Computed values

We ran ωB97X-D3(BJ) on gaseous Ti(NEt2)2⁺ (doublet, rearranged, cation of: bis(diethylamido)titanium) and found that its Hirshfeld charge on the Ti atom is 0.57 e and its Hirshfeld spin population on the Ti atom is 1.00.
We ran ωB97X-D3(BJ) on gaseous TiCl3(acac) (name: (acetylacetonato)trichlorotitanium) and found that its Hirshfeld charge on the Ti atom is 0.46 e, its least positive Hirshfeld charge on one Cl atom is -0.19 e, its most positive Hirshfeld charge on one Cl atom is -0.16 e and its Hirshfeld charge on the acetylacetonato ligand is 0.06 e.
When gaseous TiCl2(NH2)2⁺ (doublet, cation of: diamidodichlorotitanium) is calculated with ωB97X-D3(BJ), the Hirshfeld charge on the Ti atom is 0.60 e, the Hirshfeld charge on each Cl atom is -0.04 e, the least positive Hirshfeld charge on one amido ligand is 0.14 e, the most positive Hirshfeld charge on one amido ligand is 0.33 e, the Hirshfeld spin population on the Ti atom is -0.13 and the Hirshfeld spin population on each Cl atom is 0.01.
We ran ωB97X-D3(BJ) on gaseous TiCl3(NH3) (name: amminetrichlorotitanium) and found that its Hirshfeld charge on the Ti atom is 0.39 e, its least positive Hirshfeld charge on one Cl atom is -0.24 e, its most positive Hirshfeld charge on one Cl atom is -0.21 e, its Hirshfeld charge on the ammine ligand is 0.33 e, its Hirshfeld spin population on the Ti atom is 0.90 and its lowest Hirshfeld spin population on one Cl atom is 0.00.
When gaseous TiCl3(OSiMe3)⁺ (doublet, cation of: trichloro(trimethylsiloxo)titanium) is calculated with ωB97X-D3(BJ), the Hirshfeld charge on the Ti atom is 0.53 e, the least positive Hirshfeld charge on one Cl atom is -0.09 e, the most positive Hirshfeld charge on one Cl atom is -0.05 e, the Hirshfeld charge on the trimethylsiloxo ligand is 0.68 e, the Hirshfeld spin population on the Ti atom is 0.00 and the Hirshfeld spin population on each Cl atom is 0.00.
When gaseous TiCl3(StBu) (name: (tert-butanethiolato)trichlorotitanium) is calculated with ωB97X-D3(BJ), the Hirshfeld charge on the Ti atom is 0.37 e, the least positive Hirshfeld charge on one Cl atom is -0.15 e, the most positive Hirshfeld charge on one Cl atom is -0.12 e and the Hirshfeld charge on the tert-butanethiolato ligand is 0.03 e.
When gaseous TiF3(NH3) (name: amminetrifluorotitanium) is calculated with ωB97X-D3(BJ), the Hirshfeld charge on the Ti atom is 0.61 e, the least positive Hirshfeld charge on one F atom is -0.34 e, the most positive Hirshfeld charge on one F atom is -0.30 e, the Hirshfeld charge on the ammine ligand is 0.33 e, the Hirshfeld spin population on the Ti atom is 0.91 and the lowest Hirshfeld spin population on one F atom is 0.01.
We ran ωB97X-D3(BJ) on gaseous TiCl(NH2)2⁻ (triplet, anion of: diamidochlorotitanium) (remark: a ground state's spin is unsure) and found that its Hirshfeld charge on the Ti atom is 0.12 e, its Hirshfeld charge on the Cl atom is -0.44 e, its least positive Hirshfeld charge on one amido ligand is -0.35 e, its most positive Hirshfeld charge on one amido ligand is -0.33 e, its Hirshfeld spin population on the Ti atom is 1.86 and its Hirshfeld spin population on the Cl atom is 0.05.
We ran ωB97X-D3(BJ) on gaseous Ti(OiPr)3⁻ (singlet, anion of: triisopropoxotitanium) and found that its Hirshfeld charge on the Ti atom is 0.14 e, its least positive Hirshfeld charge on one isopropoxo ligand is -0.38 e and its most positive Hirshfeld charge on one isopropoxo ligand is -0.37 e.
We ran ωB97X-D3(BJ) on gaseous Ti(NMe2)(OH)3 (name: (dimethylamido)trihydroxotitanium) and found that its Hirshfeld charge on the Ti atom is 0.64 e, its Hirshfeld charge on the dimethylamido ligand is -0.06 e and its Hirshfeld charge on each hydroxo ligand is -0.20 e.
We ran ωB97X-D3(BJ) on gaseous Ti(NH2)(NMe2)2⁺ (singlet, cation of: amidobis(dimethylamido)titanium) and found that its Hirshfeld charge on the Ti atom is 0.78 e, its Hirshfeld charge on the amido ligand is -0.04 e and its Hirshfeld charge on each dimethylamido ligand is 0.13 e.
When gaseous TiCl3Br⁻ (doublet, anion of: bromotrichlorotitanium) is calculated with ωB97X-D3(BJ), the Hirshfeld charge on the Ti atom is 0.24 e, the Hirshfeld charge on each Cl atom is -0.31 e, the Hirshfeld charge on the Br atom is -0.32 e, the Hirshfeld spin population on the Ti atom is 0.90, the Hirshfeld spin population on each Cl atom is 0.03 and the Hirshfeld spin population on the Br atom is 0.03.
When gaseous Ti(OMe)3⁺ (singlet, cation of: trimethoxotitanium) is calculated with ωB97X-D3(BJ), the Hirshfeld charge on the Ti atom is 0.98 e and the Hirshfeld charge on each methoxo ligand is 0.01 e.
We ran ωB97X-D3(BJ) on gaseous TiCl(NMe2)2⁺ (singlet, cation of: chlorobis(dimethylamido)titanium) and found that its Hirshfeld charge on the Ti atom is 0.74 e, its Hirshfeld charge on the Cl atom is -0.11 e, its least positive Hirshfeld charge on one dimethylamido ligand is 0.17 e and its most positive Hirshfeld charge on one dimethylamido ligand is 0.20 e.
When gaseous TiCl(OMe)3⁺ (doublet, cation of: chlorotrimethoxotitanium) is calculated with ωB97X-D3(BJ), the Hirshfeld charge on the Ti atom is 0.68 e, the Hirshfeld charge on the Cl atom is -0.11 e, the least positive Hirshfeld charge on one methoxo ligand is 0.03 e, the most positive Hirshfeld charge on one methoxo ligand is 0.38 e, the Hirshfeld spin population on the Ti atom is -0.01 and the Hirshfeld spin population on the Cl atom is 0.00.